{"compound": "CaPb15Se16", "space_group": "Im-3m", "method": "HSE06 hybrid DFT", "calculated energy band gap [eV]": 0.7}